DFT results

At the r²SCANh level, orthorhombic CsRbY2Cd2N4 (space group P222, #16) (remark: doubtful: it includes the strain energy of another functional's geometry) shows a mixing energy relative to RbYCdN2 and CsYCdN2 in the P222 structure of 4.949 meV per atom.